Computed values

ωB97M-V//ωB97X-D3(BJ) gives gaseous Nb(OMe) (name: methoxoniobium) a Nb 5s contribution to the orbital from which the electron is removed in vertical ionisation of 46 %, a Nb 4d contribution to the orbital from which the electron is removed in vertical ionisation of 39 %, an O 2p contribution to the orbital from which the electron is removed in vertical ionisation of 4 %, a share of the vertical-ionization hole orbital not accounted for by the isolated atoms' occupied shells of 9 % and a root-mean-square radius of the orbital emptied on vertical ionisation of 1.8 Å.